bare Mo(110) versus amorphous Al2O3 with 7.2 F per nm², initial uptake of bis(ethylbenzene)molybdenum with no inhibitor, precursor at 10 Pa | transition-state theory on optB88-vdW//r²SCAN+rVV10 (no better than guessing on published processes) (remark: r2SCAN+rVV10 missed its lab check on sticking probabilities; first steps on ideal surfaces, not a film's selectivity; one patch of a glass that a learned potential made; the limits are for a further step that takes 1 s or no time; the slab has a lower form; this approach missed its lab check on selectivity; uptake on Mo(110) may be too high; uptake on fluorinated Al2O3 is rough) | lower limit of log10 of the uptake rate on Mo(110) over that on fluorinated Al2O3 (150 °C): 0.0 | upper limit of log10 of the uptake rate on Mo(110) over that on fluorinated Al2O3 (150 °C): 15.7